Task: estimate the r2SCAN result for MgMoSe4 (P2/c).
Answer: formation enthalpy -0.56 eV/atom

When Al2O5Si (P-1) is measured, the formation enthalpy is -2594.2 kJ/mol (kyanite, 298 K, assessed for consistency with phase equilibria).
Q: What does r2SCAN+rVV10 give for kyanite (Al2O5Si)?
A: The formation enthalpy is -3.27 eV/atom.

Task: estimate the r2SCAN result for monoclinic B4Nb3V (Cm, monoclinic).
Answer: formation enthalpy -0.82 eV/atom

Q: What does PBEsol give for tetragonal CuInNi2 (I-4m2, tetragonal)?
A: The formation enthalpy is -0.04 eV/atom.

Task: estimate the rVV10 result for a sheet of Ga6Te4SeS (Cm) (1 layer).
Answer: formation enthalpy -0.33 eV/atom

Task: estimate the HSE06 result for KYSiS4 (P21).
Answer: formation enthalpy -1.58 eV/atom

Q: What does SevenNet-0 (machine-learned potential) give for orthorhombic AsBaIn (Pnma, orthorhombic)?
A: The formation enthalpy is -0.86 eV/atom.

Q: What does r2SCAN+D4+SOC give for monoclinic LiSSb (P2_1/m, monoclinic) (remark: doubtful: it includes the strain energy of another functional's geometry)?
A: The formation enthalpy is -0.87 eV/atom.

Q: What does r2SCAN give for monoclinic As4MoTa (P2/m, monoclinic)?
A: The formation enthalpy is -0.39 eV/atom.

Q: What does HSE06 give for cubic Ga4MnO8Zn (F-43m, cubic)?
A: The formation enthalpy is -1.97 eV/atom.

Task: estimate the mBEEF result for tetragonal AlCoNi (I4_1md, tetragonal).
Answer: formation enthalpy -0.44 eV/atom

Task: estimate the LAK result for orthorhombic BiSc3Te3Y (Amm2, orthorhombic) (remark: doubtful: it includes the strain energy of another functional's geometry).
Answer: formation enthalpy -0.98 eV/atom